Simulation summary

Formula  Symmetry  Functional  Remark  Computed VBM–CBM gap [eV]  experimental value
orthorhombic LiOH·H2O  #20  r2SCAN+rVV10  -  5.42  -
tetragonal Al2CsGa2Ir4  #129  r2SCAN+rVV10  -  0.00  -
1T-TiS2  P-3m1  r2SCAN+D4  -  0.17  optical gap 0.7 eV (C6 (CdI2 type), 298 K, near-stoichiometric, slightly Ti-rich)
monoclinic Hf2N2Te  #15  HSE06  -  1.96  -
orthorhombic InIr2Th2  #65  r2SCAN  -  0.00  -
rhombohedral Hf2Li6N8SrZr2  #166  HSE06  -  1.85  -
rhombohedral PbSnTe2  #166  HSE06 with spin-orbit coupling  -  0.06  -
Mg2VO3  Immm  HSE06  -  3.27  -
orthorhombic Ge2Na2Se5  #33  HSE06  -  2.43  -
orthorhombic ordered Mg0.5Cd0.5As2  #22  G0W0 with spin-orbit coupling  -  1.62  -
monoclinic Be2MgO10Si2Y2  #14  HSE06  -  6.75  -
orthorhombic GaNdO3  -  HSE06  4f levels left out  5.55  band gap 3.8 eV (single crystal)
orthorhombic AgCs2TaTe4  #70  r2SCAN  -  1.78  -
orthorhombic Rb3Mg3CH3Br8  #40  r2SCAN+rVV10  -  4.06  -
monoclinic Mo3O12Y2  #15  HSE06  -  4.67  Mo3O12Y2 (phase not stated): optical gap 4.1 eV (undoped, sol-gel sample, absorbs water, optical absorption)
trigonal Cs2Mg2O12PtSb2Ti  #149  HSE06  -  3.78  -
monoclinic O16SbScSn7Ti3  #12  HSE06  -  1.90  -
tetragonal AlCa2CuO4  #123  HSE06  -  3.10  -
Rb2GdScO4  P2/c  r2SCAN+rVV10  -  3.58  -
HfTa2N2Se2  P-3m1  r2SCAN  -  0.50  -
rhombohedral Ca4Ga6O14  #160  HSE06  -  4.45  -
orthorhombic MgO3Ti  #73  HSE06  -  4.19  MgO3Ti (geikielite, R-3): band gap 3.7 eV
monoclinic S4Se33  #5  HSE06  -  1.68  -
BeGaAlO4  Pnma  HSE06  -  6.51  -